First-principles data

## Co1 Mo3 Ni2 Si3 (Imm2)
r²SCAN+rVV10 results
formation energy: 0.05 eV/atom

## Cu3 In1 (I4/mmm), (1 0 0) facet, t_film = 7.6 Å
DFT (PBEsol) results
work function: 4.48 eV

## Ruddlesden-Popper Ba2ZrO4 (I4/mmm)
HSE06 hybrid DFT results
calculated widest gap near the Fermi level: 4.608 eV
calculated gap between filled and empty levels: 4.608 eV

## Ta7MoSi4 (Imma), far pair
HSE06 hybrid DFT results
remark: doubtful: it includes the strain energy of another functional's geometry
interaction energy of the pair (negative for attraction): 0.003 eV